Calculated properties

orthorhombic WBa2O5 (space group Pnma, no. 62); derived from HSE06, and from the study of self-trapping (r²SCAN, with the carrier's self-interaction removed), with any spin-orbit correction; calculated separation of the self-trapped hole level from the CBM (any SOC correction included in the gap) 1.92 eV
hexagonal PF5 (space group P6_3/mmc, no. 194); derived from HSE06, and from the study of self-trapping (r²SCAN+rVV10, with the carrier's self-interaction removed), with any spin-orbit correction; calculated separation of the self-trapped hole level from the CBM (any SOC correction included in the gap) 4.44 eV
AgZn2O(BO3) (space group P21/c); derived from HSE06, and from the study of self-trapping (r²SCAN+rVV10, with the carrier's self-interaction removed), with any spin-orbit correction; calculated separation of the self-trapped hole level from the CBM (any SOC correction included in the gap) 0.82 eV
orthorhombic Mg2BaO3 (space group Cmc2_1, no. 36); derived from HSE06, and from the study of self-trapping (r²SCAN, with the carrier's self-interaction removed), with any spin-orbit correction; calculated separation of the self-trapped hole level from the CBM (any SOC correction included in the gap) 3.55 eV